LuIr2Si in R-3m, #166
functional: GGA-PBE
net magnetization: 0.00 μB per atom